Q: What does r2SCAN+rVV10 give for the ligand transfer Cl* + Si(CH3)3(NMe2) → NMe2* + SiCl(CH3)3, which hands NMe2 to a top Hf atom (originally bonded to 4 O and 3 Cl) on chlorinated monoclinic HfO2(-111), with 9.2 Cl per nm² (1.31 nm² cell) (remark: includes the strain of a crowded layer)?
A: The interatomic N-Hf distance in the activated complex (bond made by the reaction) is 2.23 Å, the interatomic Si-Cl distance in the activated complex (bond made by the reaction) is 2.57 Å, the interatomic Si-N distance in the activated complex (bond cleaved by the reaction) is 2.60 Å and the ν_imag of the transition state (lower bound) is 155 1/cm.